Simulation summary

At the PET-OMAD-S (machine-learned potential) level, Ca2Zn3Si (R-3m) shows a single-crystal elastic constant C44 of 34.07 GPa.